| Formula | System | Method | Remark | in-plane IR intensity per cell (x + y) [km/mol] |
|---|---|---|---|---|
| α-cristobalite SiO2(101) with 4.9 single silanols per nm² | band of the antisymmetric Si-O stretch of O bonded to two Si and Y (one mode per cell) at the reacting site after the step Y-O-H* + HfCl4 → Y-O-HfCl3* + HCl (earlier: YCp3 binds at O-H and loses Cp as CpH, then H2O replaces the grafted group's Cp with OH, releasing CpH (twice)), 1.6 nm² cell | DFT-PBEsol | not checked against measurements; another conformer than in r2SCAN+rVV10; one OH had gained or lost an atom beforehand, which the equation doesn't show; the product may have lower forms; rough, from few k-points | 590 |
| otherwise H-terminated Si(110) | band of the bend of SiH bonded to three Si (2 modes per cell) at the reacting site after the step Ge2H6(g) → Ge2H5* + H* (at two bonded surface atoms (bare Si and bare Si)), simulation cell of 1.3 nm² | DFT-PBEsol | not checked against measurements; the product may have lower forms; rough, from few k-points | 350 |